{"compound": "Na3GaCr2S6", "space_group": "C2/m", "method": "r2SCAN", "band centre from the valence band top (filled shells, S 3p) [eV]": -2.27}
{"compound": "C11H10BrN3O", "space_group": "P-1, no. 2", "method": "r2SCAN+rVV10", "quadrupole coupling size (Br) [MHz]": 554, "highest NQR line (Br) [MHz]": 277}
{"compound": "PaScRb2Se4", "space_group": "P2/m, no. 10", "method": "r2SCAN+rVV10", "electrons per atom (filled shells, Se 4p)": 4.8, "band centre from the Fermi level (filled shells, Se 4p) [eV]": -3.78}
{"compound": "Ga3Na4Si3O12Cl sodalite", "method": "r2SCAN", "quadrupole coupling size (O) [MHz]": 4.78, "highest NQR line (O) [MHz]": 1.38, "field gradient Vzz (Cl) [×10²¹ V/m²]": 0.00}
{"compound": "P6Cl18N4", "space_group": "P2_1/m, no. 11", "method": "r2SCAN+rVV10", "mean Bader basin volume (P) [Å³]": 5.3, "mean Bader basin volume (N) [Å³]": 18.6, "mean Bader basin volume (Cl) [Å³]": 30.7}
{"compound": "AcCo3K2F12", "space_group": "R-3, no. 148", "method": "r2SCAN+U", "states at the Fermi level per eV per atom of its element (Co 3d)": 1.54, "states at the Fermi level per eV per atom of its element (Ac 6d)": 0.003, "states at the Fermi level per eV per atom of its element (Ac 5f)": 0.002, "states at the Fermi level per eV per atom of its element (F 2p)": 0.067}
{"compound": "ZnCN3H6I3", "space_group": "P1, no. 1", "method": "r2SCAN+rVV10", "distance to the next valence band [eV]": 0.03}
{"compound": "AuHg2CsBr8", "space_group": "P-1, no. 2", "method": "r2SCAN+rVV10", "mean Bader charge (Cs) [e]": 0.87, "mean Bader charge (Hg) [e]": 0.69, "mean Bader charge (Au) [e]": 0.55, "mean Bader charge (Br) [e]": -0.35}